Task: estimate the DFT-PBEsol result for the (001) surface of rock-salt PbSe in Fm-3m (18.5 Å film).
Answer: ionisation energy 4.5 eV

Q: What does DFT (LDA) give for TiW2(0001) surface in P-3m1, trigonal (slab thickness = 8.2 Å) (remark: doubtful: it includes the strain energy of another functional's geometry)?
A: The surface energy σ is 4.2 J/m^2.

Q: What does DFT (r2SCAN) give for the neutral K vacancy (V_K) in KZn4As3 in P4/mmm, tetragonal (relative to the pure elements, supercell of 32 atoms)?
A: The formation energy E_f is 2.2 eV.

Task: estimate the PBE+D3(BJ) result for a free-standing 2D crystal of ScSb3Se2Te4 in Pm, monoclinic (1L nanosheet).
Answer: enthalpy of formation -0.4 eV per atom

Q: What does PBE+D3(BJ) give for Pb3Sn2GeP6 in P31m, trigonal (remark: doubtful)?
A: The m_h* (harmonic average over directions) is 0.451 m_0.

Task: estimate the r2SCAN+D3(BJ) result for ordered Sn0.5Si0.5O2(100) surface in I-4, tetragonal (slab thickness = 8.0 Å).
Answer: electron affinity (EA) 5.2 eV

Task: estimate the DFT-PBE result for a free-standing 2D crystal of FeSe in P4/nmm, tetragonal (1L nanosheet) (remark: doubtful).
Answer: average DOS within approximately ±0.2 eV of the Fermi level 0.721 states/eV per atom

Task: estimate the DFT-PBEsol result for ordered Mg0.5Zn0.5Se in P3m1, trigonal.
Answer: a-axis lattice constant 4.083 Å, c 6.711 Å, density 4.244 g/cm3, average nearest-neighbor distance ⟨d_NN⟩ 2.473 Å and shortest interatomic distance 2.441 Å

Task: estimate the DFT (r2SCAN) result for ordered Al0.75In0.25Sb in P-43m, cubic.
Answer: calculated VBM–CBM gap 1.2 eV

Task: estimate the PET-OMat-S (machine-learned potential) result for a neutral Al vacancy (11-fold site) in δ-Al3Ni2 in P-3m1 (30-atom cell, Ni-rich).
Answer: formation energy E_f 1.8 eV

Task: estimate the DFT-PBEsol result for ordered Cd0.5Zn0.5S(11-20) surface in R3m, rhombohedral (slab thickness = 8.0 Å) (remark: doubtful: it includes the strain energy of another functional's geometry).
Answer: surface energy σ 0.4 J/m^2

Task: estimate the DFT-PBE result for Sn2Pb2SSe2Te in Pmmm.
Answer: volume per atom 29 Å³/atom

Task: estimate the PET-MAD-S 1.6 (machine-learned potential) result for ordered Sb2Se0.5Te2.5 in C2/m, monoclinic.
Answer: enthalpy of formation -0.2 eV per atom

Q: What does DFT-PBEsol give for monoclinic HfO2(010) surface in P21/c, monoclinic (slab thickness = 7.7 Å) (remark: doubtful: the cell's symmetry or starting geometry may have kept it from a lower structure)?
A: The electron affinity (EA) is 1.7 eV.
Experimentally, HfO2 (phase not stated) has an electron affinity of 2.7 eV.

Task: estimate the DFT (LDA) result for ordered Ga0.5Al0.5N(11-20) surface in P3m1, trigonal (slab thickness = 6.3 Å).
Answer: ionisation energy 6.2 eV

Q: What does HSE06@PBE give for a free-standing 2D crystal of ordered SnSe0.25S0.75 in Pm, monoclinic (2 layers thick) (remark: doubtful)?
A: The ionisation energy is 4.4 eV.